Computed values

At the r2SCAN level, trigonal Ti2C(10-17) in R-3m shows a surface energy of 2.2 J/m².